orthorhombic Mg2SnO4 (space group Pbam) by PBE+D3 → calculated direct gap E_g,dir 2.727 eV
3R-WS2 (space group R3m), freestanding sheet, 2 ML by PBE0@PBE → calculated direct gap E_g,dir 3.026 eV [expt.: bulk WS2 (3R, R3m): smallest direct gap 2.06 eV (77 K, A exciton transition energy, exciton binding not added)]
β-NaFeO2-type ZnGeN2, (010) facet, 16.2-Å-thick slab by HSE06@PBE → calculated direct gap E_g,dir 2.839 eV [expt.: bulk ZnGeN2 (orthorhombic, Pna21): band gap 3.3 eV]
monoclinic Bi3SbTe6 (space group Pm) by HSE06@PBE → calculated direct gap E_g,dir 0.695 eV